| Compound | Case | Functional | Remark | C_Q (e²qQ/h) of ¹¹⁵In [MHz] | ηQ |
|---|---|---|---|---|---|
| a-InGaZnO4 (cooling rate 3 K/ps) | In atom (with a share of the trapped electrons; neighbours O at 2.10, 2.10, 2.14, 2.29 and 2.32 Å; nearest metal Ga at 2.99 Å; 2.0 Å from the defect) at an O vacancy (charge 0; the missing O was bonded to 3 In and 1 Zn; nearest metals In at 1.4 Å, In at 2.0 Å, In at 2.7 Å, Zn at 2.7 Å and Ga at 3.1 Å) | r2SCAN | such values missed their lab check, which had only other elements; a learned potential made the glass; it may ionize in a larger cell | 68 | 0.66 |